## orthorhombic Mo2CrN3 (Cmc2_1), (001)-plane biaxial strain: +2.4%
DFT (PBEsol) results
longest Mo bond length in the first coordination shell: 2.185 Å
lattice strain Δd/d0 of the (001) planes: -1.605 %

## monoclinic MnCl2 (C2/m), (001)-plane biaxial strain: -2%
rev-vdW-DF2 results
remark: doubtful
harmonic mean of the directional hole effective masses: 1.688 m_e

## InGa2Al3N6 (Cm), at 8 GPa
DFT (r2SCAN) results
theoretical lowest direct band-gap energy E_dir: 2.673 eV

## tetragonal In4PAs3 (I-42m)
PET-OMat-S (machine-learned potential) results
B0: 50 GPa

## Hf3Zr2O10 (I4/mmm)
MACE-MPA-0 (machine-learned potential) results
cell volume per atom: 11.1 A^3/atom

## orthorhombic HfZr2S6 (Immm)
MACE-MPA-0 (machine-learned potential) results
cell volume per atom: 20.4 A^3/atom

## corundum-type V2O3
DFT (r2SCAN) results
magnetization M: 0.80 μ_B/atom

## tetragonal K2TaSbO6 (P4/mmm)
DFT (PBE) results
remark: doubtful
harmonic mean of the directional hole effective masses: 1.253 m_e